Computed values

formula & space group & case & method & longitudinal modulus, as AMSET was given it [GPa] \\
\hline
Ba2HgTe3 & No. 62 & temperature: 900, bands: hse06, carriers: holes, doping: 19 & strained cells' stresses (r²SCAN) & 50 \\
GeSiTe3 & No. 148 & temperature: 600, bands: hse06, carriers: electrons, doping: 19 & strained cells' stresses (r²SCAN+rVV10) & 32 \\